Compound	Symmetry	System	Functional	Remark	Result
elementary step Mo(N(CH3)2)4* → Mo(CH3NCH2)(N(CH3)2)3* + H* on a CO-precovered (6.6 nm⁻²) Mo(321) slab	-	simulation cell of 1.67 nm² in the surface plane	harmonic transition-state theory on r²SCAN+rVV10//rev-vdW-DF2	the same calculation in rev-vdW-DF2 missed its lab check on clean surfaces' barriers; the layer rearranges into a higher form than its reference, and a lower one may exist; may be too fast, as any rise to the separated fragments isn't counted	log10 k_fwd (s⁻¹) at 200 °C 8.2; log10 k_fwd (s⁻¹) at 300 °C 9.0; log10 k_fwd (s⁻¹) at 400 °C 9.6
clean monoclinic HfO2(001) surface	-	surface Hf atom (bonded to 4 O, and to Cl of the adsorbate; 0.8 Å below the adsorbate-free surface's top heavy atom) beside intact adsorbed AlMe2Cl, adsorbed at a surface density of 0.95 × 10¹⁴ per cm²	PBEsol ΔSCF on r²SCAN+rVV10 geometries	its lab check passed, but had no case like this; the surface is metastable, as it has a lower form; a bond of the surface opens; less sure for a transition metal in a compound	Hf 4f7/2 core-level shift with respect to the substrate line 0.03 eV
a-InGaZnO4 with 6.9 surface OH sites per nm²	-	band of the antisymmetric Zn-O stretch of O bonded to Al and two Zn (mixed with the skeletal bend at Al bonded to two Cl and two O; one mode per cell) at the reacting site before the step O-AlCl2* + H2O → O-AlCl(OH)* + HCl (earlier: AlCl3 monomer binds at O-H and loses Cl as HCl), lateral cell size 1.2 nm²	rev-vdW-DF2	not checked against measurements; one small patch, and a learned potential made the glass	IR intensity per cell with the field normal to the surface 0.2 km/mol
monoclinic ZrO2(-111) hydroxylated to 4.5 bridged OH groups/nm²	-	C atom (in C12H10Co2O6; bonded to 3 C and Co) of reacted dicobalt hexacarbonyl tert-butylacetylene (rearranged), adsorbed at a surface density of 0.75 × 10¹⁴ per cm²	HSE06 ΔSCF on r²SCAN+rVV10 geometries	its lab check passed, but had no case like this; other products may be lower	EB(C 1s) (adsorbate-free surface E_vac = 0, calibrated to one experimental line) 289.81 eV
bixbyite In2O3	Ia-3	gallium–vacancy complex (GaIn–VIn), 6-fold O-coordinated In site (mean distance 2.19 Å) and 6-fold O-coordinated In site (mean distance 2.19 Å), total magnetic moment 2 μB for q = +1 and 1 μB for q = 0	DFT-HSE06	the same atoms are lower as another defect; such energies were too low in their lab check	vertical luminescence energy for conduction-band electron capture, initial defect charge +1 0.66 eV; vertical defect-to-conduction-band transition energy, initial charge 0 2.58 eV
wurtzite GaN	-	phosphorus–fluorine complex (P_N–F_i), net magnetization 0 μB (q = +1), 1 μB (q = 0)	DD-r²SCAN	one charge is never the lowest (negative U); one vibration describes it poorly; such barriers missed their lab check, and real ones can be far lower	classical e⁻ capture barrier (CCD curve crossing, q_initial = +1) 0.04 eV; Marcus electron-capture barrier, q = +1 0.00 eV; Eb,p (classical, CC diagram, q = 0 before capture) 0.05 eV; Marcus barrier for valence-band hole capture by the 0 charge state 0.00 eV
Si substituting for C near the SiO2/4H-SiC interfaces on the (0001) and (000-1) faces, model 3	-	SiO2 on C-face 4H-SiC(000-1), interface 2, 5.8 Å deep in the 4H-SiC, site with 4 Si neighbours	DFT-r2SCAN	one site in one model; the same calculation in HSE06 missed its lab check	defect effective U parameter centered on charge state +1 0.40 eV
TiN	Fm-3m	ordered F-for-N substitution (1 per 8 N sites), neutral Ti8N7F cell of symmetry Fm-3m, in tension along [100], other stresses relaxed	DFT-r2SCAN	-	deformation energy ΔE at 15% strain in tension 171.9 meV/atom; deformation energy ΔE at 17.5% strain in tension 209.3 meV/atom
hexagonal wurtzite AlN(0001) slab between the Ti-terminated (111) surfaces of two TiN electrodes shorted together	-	8 cation planes thick, rock-salt TiN strained to fit the film, abrupt single-domain model, with 1/3 N removed for each outermost cation at its top interface, polarized away from the top interface	HSE06 band edges on the r²SCAN+rVV10 line-up	this method missed its lab check	electron injection barrier at the electrode from which the polarization points away 1.30 eV; Schottky barrier for electrons ΦBn (P toward the contact) 2.58 eV; hole SBH at the interface on the tail side of the polarization vector 4.40 eV; p-type SBH (polarization into the interface) 3.13 eV
gaseous SnCl2(OEt)	-	name: dichloro(ethoxo)tin	binary-encounter-Bethe (BEB) theory on G0W0 levels//ωB97X-D3(BJ)	this method missed its lab check	peak value of the total electron ionisation cross-section Q_ion 18.1 Å²
SiC	P63mc	6H structure, tensile strain applied along [10-10], other strain components free to relax	DFT-r2SCAN	-	lateral strain in the [-12-10] direction at 1% elongation -0.2 %; lateral strain in the [-12-10] direction at 2.5% elongation -0.4 %; lateral strain in the [-12-10] direction at 5% elongation -0.8 %; lateral strain in the [-12-10] direction at 7.5% elongation -1.0 %; lateral strain in the [-12-10] direction at 10% elongation -1.2 %; lateral strain in the [-12-10] direction at 12.5% elongation -1.3 %
hydrogen-passivated Si(100)-2×1 surface with one H bonded to each dimer Si atom	-	reaction Si-H* + Ge2H6 → Si-GeH3* + GeH4 (ligand exchange on a hydrogen-ended surface; GeH3 = germyl), periodic cell with a 1.18 nm² cross section	transition-state theory on RPBE//r²SCAN+rVV10	not checked against measurements	log10 of the barrier-crossing rate in s⁻¹ per vacant site from the gas phase at 100 °C and 1 Torr -33.2; log10 of the barrier-crossing rate in s⁻¹ per vacant site from the gas phase at 200 °C and 1 Torr -25.8; log10 of the barrier-crossing rate in s⁻¹ per vacant site from the gas phase at 300 °C and 1 Torr -20.9; log10 of the barrier-crossing rate in s⁻¹ per vacant site from the gas phase at 400 °C and 1 Torr -17.5